DFT results

Q: What does optB86b-vdW on r²SCAN geometries give for vacancy-mediated iridium diffusion in Si2 Ti1 in Fddd, no. 70 (on Ti's site, paired with a vacancy of Ti, axes a < b < c, rich limits set by the pure elements or spontaneous vacancies, ignoring other compounds) (remark: the same calculation in r2SCAN missed its lab check; an upper bound; diffusion in real samples may be far faster)?
A: The Ea for diffusion, equilibrium cv, Ti-rich is 7.45 eV and the Ea for diffusion, equilibrium cv, Si-rich is 5.80 eV.

Task: estimate the r²SCAN on HSE06 geometries result for the (v_Si–P_Si) defect complex in Hf1 O4 Si1 in I4₁/amd, no. 141 (charge 0, spin 1/2, about C1 symmetry, nucleus: O with 1 O at 1.31 Å, part of the defect and with the most spin) (remark: in a test radical the isotropic part was over 25% off the all-electron value).
Answer: ¹⁷O isotropic hyperfine coupling constant -97.8 MHz and ¹⁷O anisotropic hfi parameter (A∥ − a)/2 -114 MHz